Calculated properties

monoclinic W2ReS5Te [Cm, #8]; rVV10; K0 47 GPa